Calculated properties

1. Al (Fm-3m), cleavage through a sheet of As on Al sites in the (111) plane, 3.63 As per nm² or 1 per 4 primitive cells of the plane, neutral cell, cut between atomic planes 2.30 Å apart, with As in the crystal before cleaving: r²SCAN QTAIM atomic charge q(As) -1.58 e, shortest As-Al interatomic distance 2.82 Å, dilation normal to the plane of the sheet 0.00 Å
2. aqueous-phase scission of the germanium–silicon bond in GeH(OH)2-SiH3 (a molecular model for SiGe) by HF, plus 3 explicit H2O, etchant conc. 1 M, proceeding associatively: ωB97M-V/C-PCM//B3LYP-D4 (remark: this method missed its lab check; ωB97M-V's barriers for Ge and SiGe are far above those from measured etch rates) ΔG‡(25 °C, largest rise from reactants or any earlier minimum) 166.9 kJ mol⁻¹, log10 of the reaction rate per bond in 1/s from the Eyring equation at 25 °C with 1 M etchant -16.4
3. yttrium-doped zinc blende Al0.75Sc0.25N, 2.08 at.% on the cation sublattice, zero external stress, random alloy modelled by one Al35Sc12YN48 SQS: GGA-PBEsol (remark: not checked against measurements) relative energy with respect to the wurtzite phase 101.0 meV per formula unit
4. Mo vacancy near the interface of h-BN on monolayer MoS2, 3.1 Å into monolayer MoS2 from interface 2, site bonded to 6 S: HSE06+D3(BJ) (remark: one site in one model; one charge is only metastable; the carrier is trapped on other atoms nearby; not converged with the cell's size; a broken-symmetry spin state; this method missed its lab check) (+2/+1) charge transition level above the VBM of monolayer MoS2 -0.32 eV, transition level below conduction band of monolayer MoS2 (+2/+1) 2.44 eV, transition level above valence band of h-BN (+2/+1) 0.09 eV, transition level below conduction band of h-BN (+2/+1) 5.44 eV